InTa2S4 (P3m1), wavelength: 633, thickness: 10
functional: r²SCAN+rVV10, from the optical spectrum
free-carrier plasma energy: 3.79 eV

Sc3TlB (Pm-3m)
functional: r²SCAN, from the optical spectrum
free-carrier plasma energy: 2.84 eV

Sc2GeSi2 (Pmmn)
functional: r²SCAN, from the optical spectrum
free-carrier plasma energy: 3.95 eV

Heusler LiRhGa2
functional: r²SCAN, from the optical spectrum
free-carrier plasma energy: 7.58 eV

CaIn6Sn2 (Fmmm)
functional: r²SCAN, from the optical spectrum
free-carrier plasma energy: 6.55 eV

LiIr2Zn2 (R-3m)
functional: r²SCAN+rVV10, from the optical spectrum
free-carrier plasma energy: 5.27 eV

ThTe5 (Cmcm)
functional: r²SCAN+rVV10, from the optical spectrum
free-carrier plasma energy: 5.84 eV

PdGe (Pm-3m)
functional: r²SCAN, from the optical spectrum
free-carrier plasma energy: 7.93 eV

Hf6NiSi2 (P-62m)
functional: r²SCAN, from the optical spectrum
free-carrier plasma energy: 3.64 eV

CaMg2Au (Cmcm)
functional: r²SCAN, from the optical spectrum
free-carrier plasma energy: 4.69 eV

SbTe2 (P-3m1), wavelength: 250, thickness: 10
functional: PBEsol, from the optical spectrum
free-carrier plasma energy: 7.77 eV

Th4SbTe3 (Pm-3m), wavelength: 800, thickness: 10
functional: PBEsol, from the optical spectrum
free-carrier plasma energy: 4.90 eV

CaAu2 (I4/mmm), wavelength: 633, thickness: 10
functional: PBE, from the optical spectrum
free-carrier plasma energy: 4.78 eV

BaCdBiAs (I4/mmm)
functional: r²SCAN+rVV10, from the optical spectrum
free-carrier plasma energy: 3.56 eV

Zr2NBr2 (P-3m1), wavelength: 633, thickness: 10
functional: r²SCAN+rVV10, from the optical spectrum
free-carrier plasma energy: 3.90 eV

Li2MgSn2 (I4/mmm), wavelength: 300, thickness: 10
functional: PBE, from the optical spectrum
free-carrier plasma energy: 6.80 eV

C14 VBe2
functional: r²SCAN, from the optical spectrum
free-carrier plasma energy: 2.88 eV

Rh3InPb2 (P-6m2), wavelength: 633, thickness: 10
functional: r²SCAN+rVV10, from the optical spectrum
free-carrier plasma energy: 4.49 eV

LiMgPt2Sb2 (I-42d)
functional: r²SCAN, from the optical spectrum
free-carrier plasma energy: 6.24 eV

Cs5Ag2Cl4 (I4/mmm)
functional: r²SCAN, from the optical spectrum
free-carrier plasma energy: 2.54 eV

YBiTe (P4/nmm)
functional: r²SCAN+rVV10, from the optical spectrum
free-carrier plasma energy: 4.57 eV

Hf4CN3 (Cmmm)
functional: r²SCAN, from the optical spectrum
free-carrier plasma energy: 7.12 eV

Pd5HgP (P4/mmm), wavelength: 633, thickness: 10
functional: r²SCAN, from the optical spectrum
free-carrier plasma energy: 4.81 eV

Lu2Ni2Pb (Cmmm), wavelength: 633, thickness: 10
functional: r²SCAN+rVV10, from the optical spectrum
free-carrier plasma energy: 4.98 eV

ZrNb2Os (P42/mmc), wavelength: 633, thickness: 10
functional: r²SCAN, from the optical spectrum
free-carrier plasma energy: 4.41 eV

Ca2Zr2S5 (P-3m1)
functional: r²SCAN, from the optical spectrum
free-carrier plasma energy: 3.19 eV

Pt2ScTe4I (P3m1)
functional: r²SCAN+rVV10, from the optical spectrum
free-carrier plasma energy: 1.92 eV

Hg3Cd (P63/mmc)
functional: r²SCAN+rVV10, from the optical spectrum
free-carrier plasma energy: 7.36 eV

KMoO3 (Pm-3m)
functional: r²SCAN, from the optical spectrum
free-carrier plasma energy: 5.08 eV

LuPtGe (Pnma)
functional: r²SCAN, from the optical spectrum
free-carrier plasma energy: 4.26 eV

Zr2AsTe2 (R-3m)
functional: r²SCAN, from the optical spectrum
free-carrier plasma energy: 3.75 eV

BaIn3Al (I4mm), wavelength: 250, thickness: 10
functional: PBEsol, from the optical spectrum
free-carrier plasma energy: 3.92 eV